LDA predicts that a neutral interstitial hydrogen atom (H_i) in B1 Ga1 In1 P3 [Cm] (36-atom cell, from the pure elements) (remark: doubtful: it includes the strain energy of another functional's geometry) has a formation energy of 0.31 eV. r2SCAN gives a neutral indium-on-gallium antisite (In_Ga) (site 1 of 3) in As1 Ga3 In2 P4 [Cm] (30-atom cell, from the pure elements) a formation energy of 0.20 eV. r2SCAN predicts that a neutral In interstitial in Y3AgIn5 [P31m] (27-atom cell, from the pure elements) has a formation energy of 2.58 eV. optB88-vdW predicts that a neutral copper-on-calcium antisite (Cu_Ca) (16-fold site) in Ca3 Cu2 Pt7 [C2/m] (36-atom cell, from the pure elements) (remark: doubtful: it includes the strain energy of another functional's geometry) has a formation energy of 3.23 eV. AM05 predicts that the neutral silicon vacancy (V_Si) (4-fold site) in Hf1 Ni2 Si2 Ti1 [R3m] (24-atom cell, from the pure elements) (remark: doubtful: it includes the strain energy of another functional's geometry) has a formation energy of 4.77 eV. r2SCAN+rVV10 predicts that the neutral calcium vacancy (V_Ca) (7-fold site) in Al4 Ca5 [C2/m] (36-atom cell, Al-rich) (remark: doubtful: it includes the strain energy of another functional's geometry) has a formation energy of 2.23 eV. r2SCAN predicts that the neutral scandium vacancy (V_Sc) (13-fold site) in Ir2 Pt1 Sc4 [R-3m] (28-atom cell, from the pure elements) has a formation energy of 3.66 eV. r2SCAN+SOC gives a neutral Cu vacancy in SrRuCuO5 [C2/c] (32-atom cell, from the pure elements) (remark: doubtful: it includes the strain energy of another functional's geometry) a formation energy of 2.27 eV. BEEF-vdW gives the neutral bismuth vacancy (V_Bi) (site 2 of 2) in Bi4 La8 Sb1 Te3 [R-3m] (32-atom cell, from the pure elements) (remark: doubtful: it includes the strain energy of another functional's geometry) a formation energy of 3.21 eV. r2SCAN predicts that the neutral oxygen vacancy (V_O) (3-fold site) in Al2 Bi1 Fe1 O6 [R3] (40-atom cell, from the pure elements) (remark: not the ground state; doubtful: a label or description may not fit the structure that was computed) has a formation energy of 3.70 eV. PBEsol gives a neutral W vacancy in WTiC2 [Pmm2] (32-atom cell, from the pure elements) a formation energy of 4.71 eV. r2SCAN gives a neutral rubidium-on-calcium antisite (Rb_Ca) in Bi2 Ca1 Mg1 Rb2 [P-4m2] (24-atom cell, from the pure elements) a formation energy of 2.69 eV. r2SCAN+rVV10 predicts that the neutral iodine self-interstitial (I_i) in Ge1 I2 Sr4 Te1 [P2/m] (32-atom cell, from the pure elements) has a formation energy of -1.38 eV. HSE06 predicts that a neutral interstitial hydrogen atom (H_i) in Au2 Pd5 V1 [I4/mmm] (32-atom cell, from the pure elements) (remark: doubtful: it includes the strain energy of another functional's geometry) has a formation energy of -3.01 eV. HSE06 gives the neutral nitrogen vacancy (V_N) in N1 Sc1 Zr4 [P-1] (36-atom cell, from the pure elements) (remark: doubtful: it includes the strain energy of another functional's geometry) a formation energy of 3.92 eV. HSE06 predicts that a neutral interstitial hydrogen atom (H_i) in Hg3 S4 Se2 Zn3 [Pmm2] (24-atom cell, from the pure elements) (remark: doubtful: it includes the strain energy of another functional's geometry) has a formation energy of 1.75 eV.